compound & case & functional & remark & added area-specific resistance vs. the undoped boundary [fΩ m²] & RA product [fΩ m²] & ⟨R⟩, average electron reflection probability [%] & Landauer conductance divided by cross-sectional area [×10¹⁵ S/m²] \\
\hline
Zn at the Σ5 (310)[001] symmetric tilt grain boundary of Al (fcc) & substitutional at Al site, 0.99 solute atoms/nm² & r²SCAN + Landauer transport & this method missed its lab check on pure metals' clean boundaries; may not be converged & 0.010 & 0.355 & 33.8 & 0.9513 \\